Simulation summary

MgCu4Zn3 (space group P4/mmm), In substituting for Zn (site 3 of 3), 1 in 12; BEEF-vdW; density of electronic states g(E) within roughly 0.4 eV on either side of the Fermi level: 0.253 states/eV per atom
Pt$_{3}$Cu$_{7}$ (space group P-1); HSE06; density of electronic states g(E) within roughly 0.4 eV on either side of the Fermi level: 0.260 states/eV per atom
Ag2TeSe4 (space group Pbam), P substituting for Se (2-fold site), 1 in 16; HSE06 (remark: doubtful: the cells may differ in a second way, such as a distortion that only some of them made, so their differences needn't come from the stated change); density of electronic states g(E) within roughly 0.4 eV on either side of the Fermi level: 0.270 states/eV per atom
MnCoAl12 (space group Amm2), neutral Al vacancy (next to 10 Al and 1 Mn), 42-atom cell; r2SCAN; density of electronic states g(E) within roughly 0.4 eV on either side of the Fermi level: 0.302 states/eV per atom
RhNiP (space group P31m), P-site S (3-fold site), 1 in 9; rVV10; density of electronic states g(E) within roughly 0.4 eV on either side of the Fermi level: 0.446 states/eV per atom
IrRh2Al8 (space group P1), neutral Al vacancy (site 4 of 8), 33-atom cell; AM05; density of electronic states g(E) within roughly 0.4 eV on either side of the Fermi level: 0.350 states/eV per atom
Ca$_{3}$Zn$_{2}$Ga$_{9}$ (space group C2/m), Ca-site Zr (12-fold site), 1 in 6; HSE06; density of electronic states g(E) within roughly 0.4 eV on either side of the Fermi level: 0.270 states/eV per atom
Y$_{4}$CuSeS$_{2}$ (space group P2/m); PBEsol; density of electronic states g(E) within roughly 0.4 eV on either side of the Fermi level: 0.518 states/eV per atom